Relaxed structures from a DFT study of interstitial Cu at the As core of the perfect 60° dislocation in AlAs (F-43m)

They can include metastable forms and reference structures, such as a clean host or a free molecule. Learned potentials proposed many of the starting structures, and made any amorphous part.

The defect in the dipole's cell (Al288As288Cu, charge -1), relaxed in r2SCAN:
577
Lattice="18.933 -19.7561 -0.9002 22.6942 19.7561 0.4501 0 0 16.0645" pbc="T T T"
As 24.843 -0.442 -0.27
As 23.039 -3.719 -0.008
Al 18.352 -2.884 -0.011
Al 25.343 -2.877 -0.011
Al 23.202 -6.185 0.124
As 16.112 -3.759 0.092
As 30.356 -3.439 0.146
Cu 7.33 -0.704 0.146
As 20.669 -16.897 0.205
Al 23.054 -16.072 0.191
As 23.215 -13.597 0.225
Al 25.577 -12.801 0.231
As 25.629 -10.302 0.211
Al 20.95 -9.471 0.214
Al 27.968 -9.457 0.242
As 20.895 -7.007 0.155
As 27.976 -6.934 0.177
Al 16.282 -6.193 0.231
Al 30.31 -6.007 0.234
Al 16.138 -16.056 0.267
As 16.293 -13.6 0.33
Al 18.601 -12.76 0.262
As 18.643 -10.302 0.269
Al 14.072 -9.464 0.397
As 14.011 -7.034 0.416
Al 32.887 -2.771 0.445
As 11.786 -10.287 0.521
Al 9.476 -6.284 0.637
Al 11.647 -2.878 0.57
As 40.434 -0.449 0.613
Al 35.951 0.434 0.646
As 7.161 -7.025 0.729
As 9.456 -3.881 0.745
As 33.561 -0.371 0.71
As 36.522 2.852 0.784
Al 4.985 -2.974 0.873
As 11.583 -0.439 0.866
Al 34.495 7.057 0.905
Al 9.351 0.428 0.959
Al 32.195 3.953 0.952
As 32.179 6.353 1.006
As 5.298 -0.597 1.075
Al 1.176 0.429 1.052
As 9.034 2.867 1.096
As 29.932 3.123 1.064
Al 29.862 10.316 1.109
Al 11.462 3.616 1.219
As 11.379 6.113 1.206
Al 27.596 7.094 1.174
As 13.693 9.474 1.235
As 27.56 9.516 1.198
As 25.345 6.188 1.293
Al 13.711 6.963 1.293
As 20.676 9.433 1.323
Al 16.034 10.279 1.304
Al 22.979 10.263 1.295
As 23.002 12.71 1.326
As 16.087 12.764 1.307
Al 25.302 13.541 1.283
Al 18.442 13.563 1.348
As 16.304 2.836 1.42
Al 18.593 3.69 1.45
Al 25.474 3.742 1.352
As 18.429 6.153 1.361
Al 20.733 6.975 1.352
As 18.631 16.027 1.41
As 25.391 15.97 1.364
Al 21.002 16.874 1.415
As 23.237 2.854 1.453
As 14.717 -0.521 1.606
As 21.39 -0.447 1.727
As 28.278 -0.374 1.719
Al 16.882 0.406 1.706
Al 23.646 0.415 1.701
As 19.541 -3.726 2.019
As 26.63 -3.665 2.039
Al 21.816 -2.887 1.973
Al 30.256 0.926 1.995
As 24.411 -6.994 2.145
Al 14.995 -2.914 2.114
Al 28.969 -2.774 2.087
Al 19.557 -16.051 2.219
Al 22.063 -12.762 2.23
As 22.116 -10.292 2.223
Al 24.446 -9.474 2.209
As 17.436 -7.022 2.24
Al 19.717 -6.18 2.157
Al 26.735 -6.149 2.164
As 17.218 -16.911 2.263
As 19.731 -13.589 2.262
Al 15.196 -12.735 2.35
As 29.129 -10.327 2.27
Al 17.501 -9.467 2.282
As 31.48 -6.898 2.271
As 15.208 -10.296 2.387
Al 33.859 -6.146 2.411
Al 10.638 -9.496 2.545
Al 12.884 -6.238 2.456
As 12.792 -3.823 2.484
As 34.018 -3.663 2.462
Al 36.449 -2.873 2.523
As 10.612 -7.09 2.611
As 36.997 -0.447 2.644
Al 39.37 0.418 2.627
Al 6.057 -6.206 2.763
As 6.115 -3.778 2.848
Al 8.423 -3.033 2.784
Al 32.649 0.698 2.756
Al 35.522 3.79 2.81
Al 12.807 0.198 2.946
As 33.231 3.064 2.931
As 35.596 6.217 2.892
Al 31.043 7.123 3.034
As 9.052 -0.68 3.13
As 2.229 -0.421 3.07
Al 4.623 0.43 3.13
As 5.278 2.838 3.085
Al 7.74 3.582 3.111
Al 28.785 3.916 3.099
As 7.809 6.089 3.137
As 31.008 9.531 3.096
As 12.663 2.719 3.217
As 28.752 6.323 3.164
Al 10.178 6.901 3.214
Al 12.515 10.324 3.227
Al 26.42 10.315 3.224
As 14.896 6.093 3.317
Al 24.187 7.006 3.307
As 17.193 9.429 3.319
As 24.135 9.455 3.294
Al 19.52 10.255 3.335
As 26.443 12.748 3.274
Al 21.905 13.566 3.348
As 26.623 2.904 3.363
Al 15.004 3.583 3.384
As 21.906 6.155 3.364
Al 17.219 6.945 3.36
As 19.578 12.724 3.354
As 22.088 16.026 3.42
Al 24.424 16.9 3.401
As 19.796 2.85 3.482
Al 22.068 3.699 3.45
As 24.844 -0.441 3.75
Al 20.229 0.409 3.727
Al 27.063 0.49 3.683
As 17.99 -0.451 3.773
As 23.04 -3.72 4.01
Al 18.367 -2.892 4.02
Al 25.344 -2.876 4.007
Al 23.202 -6.184 4.14
As 16.131 -3.765 4.146
As 20.671 -16.889 4.217
Al 23.061 -16.063 4.197
As 23.214 -13.59 4.235
Al 25.579 -12.8 4.239
As 25.628 -10.301 4.224
Al 20.949 -9.468 4.229
As 20.894 -7.005 4.173
As 27.974 -6.932 4.194
As 30.354 -3.439 4.162
Al 16.136 -16.053 4.281
As 16.291 -13.597 4.344
Al 18.6 -12.757 4.276
As 18.641 -10.3 4.285
Al 27.967 -9.455 4.261
Al 16.29 -6.196 4.259
Al 30.309 -6.007 4.252
Al 14.078 -9.481 4.416
As 14.025 -7.058 4.44
As 11.785 -10.288 4.53
Al 11.656 -2.983 4.506
Al 32.884 -2.77 4.461
As 11.154 -0.605 4.502
Al 9.463 -6.338 4.645
As 40.426 -0.445 4.632
As 7.147 -7.054 4.748
As 9.448 -3.953 4.749
As 33.556 -0.37 4.724
Al 35.944 0.436 4.659
As 36.521 2.853 4.798
Al 5.154 -2.861 4.89
Al 34.494 7.056 4.918
Al 32.195 3.951 4.966
As 32.178 6.351 5.02
As 5.743 -0.449 5.095
Al 1.165 0.437 5.071
Al 8.188 0.362 5.105
As 29.932 3.121 5.078
Al 29.854 10.293 5.126
As 8.875 2.761 5.152
Al 11.392 3.42 5.229
As 11.346 5.983 5.229
Al 27.592 7.085 5.191
As 13.677 9.435 5.249
As 27.552 9.505 5.216
As 25.341 6.184 5.31
Al 13.674 6.908 5.299
As 20.684 9.434 5.34
Al 16.02 10.26 5.318
Al 22.99 10.28 5.31
As 16.079 12.75 5.324
As 23.041 12.738 5.342
Al 25.349 13.599 5.297
As 16.26 2.796 5.436
Al 25.473 3.739 5.369
As 18.419 6.129 5.377
Al 20.724 6.969 5.368
Al 18.435 13.556 5.365
As 18.626 16.023 5.428
As 25.519 16.051 5.381
Al 20.997 16.874 5.435
As 14.416 -0.601 5.49
As 23.237 2.851 5.471
Al 18.561 3.655 5.463
As 28.277 -0.375 5.736
Al 16.626 0.324 5.679
Al 23.661 0.416 5.729
As 21.415 -0.453 5.764
Al 21.824 -2.894 5.998
Al 30.255 0.925 6.012
As 19.549 -3.731 6.051
As 26.63 -3.667 6.057
Al 14.945 -2.896 6.138
Al 28.968 -2.774 6.104
Al 19.554 -16.042 6.23
Al 22.062 -12.758 6.244
As 22.114 -10.288 6.238
Al 24.444 -9.474 6.223
As 24.41 -6.993 6.161
Al 19.721 -6.184 6.181
Al 26.734 -6.15 6.181
As 17.215 -16.905 6.277
As 19.728 -13.582 6.278
As 29.128 -10.345 6.28
Al 17.502 -9.471 6.303
As 17.44 -7.027 6.266
As 31.478 -6.907 6.284
Al 15.198 -12.74 6.369
As 15.211 -10.304 6.41
Al 33.856 -6.151 6.425
Al 12.871 -6.263 6.466
As 12.76 -3.856 6.485
As 34.013 -3.666 6.476
Al 36.442 -2.874 6.537
Al 10.635 -9.519 6.561
As 10.602 -7.118 6.626
Al 39.352 0.425 6.637
As 36.984 -0.445 6.657
Al 6.053 -6.215 6.778
Al 8.448 -3.1 6.81
Al 32.646 0.698 6.772
Al 35.523 3.79 6.825
As 6.129 -3.784 6.882
As 33.232 3.063 6.947
As 35.595 6.216 6.906
As 9.016 -0.73 7.126
As 2.266 -0.42 7.057
Al 4.66 0.423 7.088
As 5.244 2.855 7.115
Al 7.681 3.62 7.147
Al 28.785 3.909 7.116
Al 31.041 7.112 7.051
As 31.003 9.517 7.113
As 7.793 6.112 7.162
As 28.75 6.316 7.181
Al 10.174 6.877 7.219
Al 12.511 10.312 7.239
Al 26.416 10.314 7.238
As 12.679 2.682 7.277
As 14.892 6.104 7.332
Al 24.181 7.003 7.322
As 17.194 9.429 7.333
As 24.131 9.453 7.31
Al 19.522 10.257 7.348
As 26.441 12.749 7.291
Al 13.175 0.193 7.407
As 26.623 2.899 7.379
Al 14.996 3.609 7.395
As 21.9 6.149 7.379
Al 17.219 6.946 7.371
As 19.585 12.726 7.366
Al 21.915 13.57 7.358
As 22.11 16.029 7.425
Al 24.45 16.905 7.401
As 19.781 2.842 7.494
Al 22.057 3.691 7.463
As 17.915 -0.462 7.721
Al 20.173 0.395 7.714
Al 27.068 0.488 7.705
As 24.851 -0.444 7.774
As 23.044 -3.724 8.033
Al 18.344 -2.89 8.034
Al 25.347 -2.879 8.026
As 16.11 -3.773 8.149
As 20.657 -16.887 8.23
Al 23.035 -16.049 8.221
As 25.625 -10.293 8.242
As 20.896 -7.01 8.196
As 27.975 -6.94 8.208
Al 23.203 -6.189 8.16
As 30.353 -3.443 8.177
Al 16.137 -16.05 8.3
As 23.207 -13.58 8.253
Al 18.6 -12.757 8.297
Al 25.569 -12.786 8.263
As 18.64 -10.3 8.308
Al 20.95 -9.473 8.251
Al 27.969 -9.464 8.273
Al 16.279 -6.205 8.276
Al 30.308 -6.013 8.265
As 16.29 -13.594 8.368
Al 14.076 -9.486 8.436
As 11.13 -0.617 8.401
As 11.784 -10.298 8.549
As 14.015 -7.065 8.457
Al 11.626 -3.004 8.495
Al 32.88 -2.772 8.476
As 40.422 -0.445 8.626
Al 9.463 -6.365 8.664
As 33.55 -0.37 8.741
Al 35.936 0.439 8.674
As 7.143 -7.061 8.764
As 9.443 -3.984 8.79
As 36.52 2.856 8.816
Al 5.148 -2.853 8.912
Al 34.495 7.048 8.936
Al 1.16 0.439 9.049
Al 32.196 3.947 8.983
As 32.178 6.345 9.038
As 5.716 -0.439 9.1
Al 8.175 0.33 9.115
As 29.934 3.115 9.095
Al 29.85 10.286 9.141
As 8.855 2.748 9.153
Al 11.372 3.429 9.249
As 11.338 5.986 9.246
Al 27.589 7.081 9.205
As 27.548 9.501 9.23
As 25.338 6.18 9.324
Al 13.669 6.909 9.318
As 13.675 9.435 9.265
Al 16.019 10.258 9.332
Al 22.989 10.281 9.326
As 16.08 12.749 9.337
Al 25.347 13.6 9.314
As 16.261 2.821 9.449
Al 25.47 3.735 9.383
As 18.419 6.136 9.392
Al 20.726 6.971 9.383
As 20.683 9.436 9.355
As 23.04 12.739 9.357
Al 18.437 13.556 9.375
As 18.628 16.023 9.435
As 25.516 16.052 9.394
Al 21.002 16.874 9.436
As 23.232 2.847 9.483
Al 18.567 3.666 9.478
As 14.436 -0.547 9.567
Al 16.676 0.366 9.673
Al 23.639 0.411 9.735
As 21.382 -0.455 9.758
As 28.285 -0.378 9.753
Al 21.812 -2.893 10.01
Al 30.26 0.923 10.037
As 19.534 -3.729 10.062
As 26.634 -3.669 10.073
Al 14.92 -2.925 10.123
Al 28.972 -2.777 10.121
Al 24.445 -9.475 10.245
As 24.413 -6.996 10.18
Al 19.714 -6.183 10.197
Al 26.736 -6.151 10.195
As 17.215 -16.91 10.293
Al 19.554 -16.048 10.251
As 19.73 -13.588 10.296
Al 22.063 -12.764 10.271
As 22.116 -10.294 10.259
As 29.127 -10.347 10.297
Al 17.498 -9.468 10.324
As 17.43 -7.022 10.287
As 31.478 -6.907 10.299
Al 15.195 -12.732 10.393
As 15.204 -10.292 10.439
Al 33.856 -6.151 10.439
Al 12.866 -6.254 10.479
As 12.732 -3.841 10.494
As 34.013 -3.667 10.489
Al 36.442 -2.875 10.546
Al 10.636 -9.525 10.58
As 10.605 -7.127 10.648
Al 39.352 0.421 10.641
As 36.984 -0.447 10.666
Al 6.049 -6.218 10.793
Al 8.435 -3.095 10.834
Al 32.652 0.699 10.796
Al 35.524 3.791 10.845
As 6.118 -3.787 10.899
As 35.595 6.218 10.928
As 2.199 -0.423 11.05
Al 4.561 0.443 11.046
As 33.232 3.065 10.966
As 5.23 2.856 11.124
Al 28.785 3.907 11.13
Al 31.04 7.11 11.066
As 31.003 9.514 11.127
As 8.967 -0.717 11.154
Al 7.674 3.617 11.155
As 7.788 6.11 11.175
As 28.749 6.314 11.195
Al 10.168 6.874 11.24
As 12.676 2.721 11.298
As 14.893 6.113 11.35
Al 24.183 7.002 11.336
As 17.194 9.432 11.349
As 24.131 9.452 11.325
Al 12.509 10.312 11.255
Al 26.415 10.312 11.253
As 26.437 12.747 11.307
Al 13.137 0.258 11.448
As 26.622 2.898 11.392
Al 15.005 3.623 11.42
As 21.902 6.15 11.393
Al 17.222 6.951 11.388
Al 19.522 10.257 11.363
As 19.58 12.725 11.38
Al 21.908 13.567 11.372
As 22.093 16.025 11.434
Al 24.428 16.898 11.407
As 19.788 2.846 11.507
Al 22.063 3.692 11.477
As 17.905 -0.452 11.733
Al 20.172 0.398 11.724
Al 27.065 0.485 11.714
As 24.847 -0.446 11.777
As 23.042 -3.724 12.041
Al 18.336 -2.885 12.044
Al 25.345 -2.88 12.038
As 20.662 -16.896 12.25
As 20.896 -7.01 12.207
As 27.976 -6.933 12.222
Al 23.203 -6.188 12.174
As 16.088 -3.742 12.161
As 30.357 -3.44 12.195
Al 16.138 -16.057 12.317
Al 23.051 -16.073 12.256
As 23.212 -13.597 12.277
Al 18.602 -12.762 12.314
Al 25.572 -12.798 12.286
As 18.643 -10.305 12.321
As 25.627 -10.301 12.261
Al 20.95 -9.473 12.266
Al 27.966 -9.455 12.285
Al 16.267 -6.184 12.292
Al 30.311 -6.009 12.281
As 16.293 -13.601 12.382
As 11.108 -0.606 12.368
Al 14.067 -9.455 12.462
As 13.996 -7.022 12.494
Al 11.592 -2.984 12.508
Al 32.887 -2.771 12.493
As 11.783 -10.287 12.574
As 40.4 -0.449 12.638
Al 9.457 -6.362 12.677
Al 35.952 0.434 12.694
As 7.138 -7.067 12.777
As 9.419 -3.987 12.814
As 33.563 -0.372 12.76
As 36.522 2.852 12.833
Al 5.106 -2.878 12.923
Al 32.195 3.952 13.002
Al 34.495 7.057 12.957
As 5.531 -0.44 13.06
Al 7.905 0.312 13.089
Al 1.127 0.439 13.061
As 8.826 2.705 13.146
As 29.933 3.121 13.113
As 32.178 6.352 13.056
Al 27.59 7.079 13.22
As 27.547 9.498 13.245
Al 29.85 10.283 13.155
Al 11.365 3.412 13.283
As 11.334 5.978 13.267
As 25.339 6.18 13.339
Al 13.668 6.91 13.339
As 13.674 9.436 13.281
Al 16.018 10.261 13.349
Al 22.989 10.278 13.341
Al 25.336 13.59 13.33
Al 25.473 3.736 13.398
As 18.428 6.144 13.406
Al 20.733 6.975 13.398
As 20.684 9.437 13.37
As 16.076 12.75 13.352
As 23.03 12.735 13.372
Al 18.432 13.555 13.39
As 18.618 16.022 13.449
As 25.482 16.04 13.406
Al 20.987 16.87 13.448
As 16.282 2.836 13.463
As 23.235 2.849 13.498
Al 18.585 3.675 13.494
As 14.419 -0.509 13.593
Al 16.678 0.38 13.695
Al 23.65 0.413 13.743
As 21.398 -0.453 13.758
As 28.28 -0.374 13.768
Al 21.815 -2.893 14.018
Al 30.258 0.925 14.046
As 19.537 -3.728 14.066
As 26.632 -3.667 14.088
Al 28.97 -2.774 14.136
As 24.412 -6.995 14.196
Al 19.716 -6.182 14.206
Al 26.736 -6.15 14.212
Al 14.914 -2.893 14.153
As 17.218 -16.914 14.312
Al 19.557 -16.055 14.269
As 19.732 -13.593 14.313
Al 22.064 -12.765 14.285
As 22.117 -10.294 14.274
As 29.126 -10.325 14.307
Al 17.5 -9.469 14.332
Al 24.446 -9.475 14.261
As 17.435 -7.023 14.287
As 31.481 -6.9 14.316
Al 15.196 -12.735 14.403
As 15.208 -10.296 14.443
Al 12.845 -6.179 14.518
Al 33.86 -6.147 14.457
As 12.699 -3.74 14.548
As 34.018 -3.664 14.509
Al 10.638 -9.498 14.603
Al 36.449 -2.875 14.569
As 10.601 -7.093 14.673
As 36.999 -0.448 14.692
Al 39.372 0.415 14.674
Al 6.038 -6.226 14.802
Al 8.386 -3.032 14.836
As 9.128 -0.738 14.831
Al 32.651 0.698 14.808
As 6.083 -3.805 14.914
Al 35.523 3.789 14.86
As 35.596 6.216 14.943
As 33.231 3.064 14.982
As 2.152 -0.43 15.06
Al 4.519 0.406 15.102
Al 28.785 3.915 15.148
Al 31.042 7.122 15.085
As 31.007 9.53 15.146
As 5.257 2.814 15.159
Al 7.714 3.584 15.159
As 7.798 6.092 15.196
As 28.751 6.322 15.212
Al 10.167 6.906 15.242
As 12.731 2.765 15.325
As 24.128 9.448 15.342
Al 12.514 10.322 15.27
Al 26.413 10.304 15.268
As 26.427 12.734 15.323
As 26.623 2.903 15.41
Al 15.046 3.657 15.434
As 14.916 6.142 15.367
As 21.904 6.152 15.411
Al 17.239 6.969 15.403
Al 24.185 7.001 15.353
As 17.2 9.445 15.364
Al 19.526 10.263 15.378
As 19.575 12.728 15.396
Al 21.901 13.564 15.387
As 22.072 16.022 15.449
Al 24.402 16.891 15.423
As 19.795 2.85 15.527
Al 22.068 3.696 15.495
Al 13.395 0.335 15.629
As 17.953 -0.448 15.733
Al 20.206 0.403 15.727
Al 27.063 0.489 15.731
